First-principles data

Calculations on Al4CO4 (aluminum tetraoxycarbide) in Cmc21 with HSE yield a maximum first-shell bond length around aluminum of 1.954 Å.
With GGA-PBEsol, we obtain for CsRbBr2I4 in R-3m (remark: without LO-TO splitting) a highest Γ-point phonon frequency of 168 cm⁻¹.
With PET-MAD-S 1.6 (machine-learned potential), we obtain for In3GaBSb5 in R3m (-3% uniaxial strain along [0001]) a strain energy Es of 7.257 meV/atom and a σ (uniaxial, tension positive) of -2.552 GPa.
Calculations on C10H6Ga2F4N4 in C2/m (uniaxially strained by +3% along [001]) with HSE06+D3(BJ) yield a calculated minimum vertical band gap of 5.057 eV.
With GGA-PBEsol, we obtain for HgGa2S2Se2 in P1 a bulk elastic modulus of 39 GPa.
Calculations on CePtPO in P4/nmm (at a pressure of 16 GPa) with optB88-vdW yield a DOS near EF (about ±0.2 eV) of 0.921 states/eV per atom.
Calculations on Ru2Co4Ag in R3m (on the lattice of Ru2Co4Cu) with GGA-PBEsol yield a ⟨dNN⟩ of 2.427 Å and an average distance from the Ag site to its 12 nearest neighbors of 2.637 Å.
Calculations on Pb3O4 (red lead) in P21/c with DFT-LDA yield a calculated minimum vertical band gap of 1.887 eV.
Calculations on HfSnO4 in Pmn21 with r²SCAN yield a calculated E_gap of 3.05 eV.
With MACE-MPA-0 (machine-learned potential), we obtain for Ni3HgAlGa in Pmmm (-1% biaxial strain in the (001) plane) a strain energy Es of 0.972 meV/atom and a half-trace of the in-plane stress tensor (compression negative) of -1.165 GPa.
Calculations on Au8Bi2Sb in C2/m with r²SCAN yield a ΔHf of 0.07 eV/atom.
Calculations on C10H8N2O2Se in P-1 with r²SCAN+D3(BJ) yield a ΔHf of -0.05 eV/atom.
With PET-OMAD-S (machine-learned potential), we obtain for Ti2MoWAg6Al6 in Fmmm (uniaxially strained by +1.2% along [010]) a strain energy Es of 0.605 meV/atom and a σ (uniaxial, tension positive) of 1.118 GPa.
Calculations on Mg4SiGe3P2As6 in P1 (uniaxially strained by -0.75% along [001]) with HSE yield a calculated minimum vertical band gap of 1.949 eV.
Calculations on VMo5Si2 in P-4m2 with GGA-PBEsol yield an atomic volume of 14.1 Å³/atom.
Calculations on Co7Ni5 in Pmm2 (uniaxially strained by +1% along [001]) with r²SCAN yield a DOS near EF (about ±0.4 eV) of 0.966 states/eV per atom, a spin polarization P close to the Fermi level of -73.73 % and a maximum spin magnetic moment on a single atom of 1.903 μ_B.
Calculations on GaInPAs in Pmm2 (at a pressure of 2 GPa) with GW (G0W0 from HSE06) yield a calculated minimum vertical band gap of 1.530 eV.
With r²SCAN, we obtain for LiCa2RuO6 in I4/m (-0.8% uniaxial strain along [110]) an atomic volume of 10.9 Å³/atom.
Calculations on ZrGeO4 (zirconium germanate) in Cmmm with PBE0 yield a calculated minimum vertical band gap of 3.624 eV.
Calculations on MAX-phase Ti2GaC (uniaxially strained by +2.4% along [0001]) with r²SCAN yield a mean lateral strain ε_lat of -0.379 %.
Calculations on Ba2SnO4 in Fddd with SG4 yield a CBM effective mass of 0.41 m₀.
With r²SCAN, we obtain for Fe4Co8Al3Si in Pm-3m an atomic volume of 11.2 Å³/atom.
Calculations on La2Pd4As3Sb in P-4m2 with N12 yield a calculated E_gap of 0.00 eV.
Calculations on Ni6Al in R-3 with PBEsol+DMFT yield a long-time d-shell moment in the paramagnet (maximum over sites) of 0.237 μ_B, a largest instantaneous d-electron local moment of 1.022 μ_B and a quasiparticle mass enhancement of 2.003.